Computed values

Q: What does DD-RSH-CAM give for a substitutional Sr impurity at the Mg site (Sr_Mg) in B1 MgO?
A: The distance from the Sr atom to its nearest neighbour, O (charge +1) is 2.23 Å, the displacement of the Sr atom from the lattice site (charge +1) is 0.02 Å, the distance from the Sr atom to its nearest neighbour, O (charge 0) is 2.29 Å and the displacement of the Sr atom from the lattice site (charge 0) is 0.00 Å.